Calculated properties

Formula	System	Method	Result
otherwise Cl-covered Si(001)-2×1	reaction SiH2Br2(g) → SiH2Br* + Br* (dissociative adsorption) at the two atoms of one dimer (bare Si and bare Si), 2.36 nm² cell	r²SCAN+rVV10	Δμ⊥ per cell (TS minus unreacted surface, positive toward vacuum) 0.03 e Å; Hirshfeld charge Q_Hirsh (reacting Br, TS) 0.10 e; change in the cell's outward dipole (with the products adsorbed, from the surface before the step) -0.03 e Å
α-cristobalite SiO2 cut along the (101) plane and hydroxylated to 4.9 Q³ Si–OH groups per nm²	etch step (*O)3Si(OCH3) + HF(g) → (*O)2SiF(OCH3) + *OH (HF breaking the Si-O back bond), supercell cross-section 1.63 nm²	r²SCAN+rVV10	change in surface-normal dipole per cell with products adsorbed vs. the pre-reaction surface (outward positive) 0.17 e Å